Calculated properties

We ran HSEsol on ordered Sc$_{2}$Te$_{1.75}$Se$_{1.25}$ (P1, no. 1) (remark: doubtful: it includes the strain energy of another functional's geometry) and found that its energy of mixing from Sc2Te3 and Sc2Se3 in the Fddd structure is 22.92 meV/atom.